DFT results

Ti₆FeIn₂ (P6̄2m, hexagonal) / PBEsol / density of states within about 0.4 eV of the Fermi level: 1.204 states/eV per atom
FePd₃Cu (100) (Cmcm, orthorhombic), 3.9 Å thick layer / HSE06 / calculated band gap: 0.00 eV
InGa₅PAs₅ (Pm, monoclinic) / r2SCAN / lattice constant a: 6.992 Å / lattice constant b: 4.035 Å / lattice constant c: 9.879 Å
V4SbSe8 (F-43m), (001) surface, 5.1 Å film / optPBE-vdW / calculated band gap: 0.00 eV
Cs₂Rb₂Cd₄SbAs₃ (I4mm, tetragonal) / PBEsol / volume: 31.0 Å³ per atom
LaInAl (P31m, trigonal), V_In⁰ defect, 27-atom host supercell, chemical potentials taken from the elemental phases / r2SCAN+SOC (remark: doubtful: it includes the strain energy of another functional's geometry) / defect formation energy: 1.91 eV
VWSn (I4/mmm, tetragonal) / PBEsol / density of states within about 0.2 eV of the Fermi level: 0.952 states/eV per atom
Ag2Cu (P-3m1), neutral Cu vacancy (12-fold site), 36-atom cell, Cu-rich / HSE06 (remark: doubtful: it includes the strain energy of another functional's geometry) / defect formation energy: 0.82 eV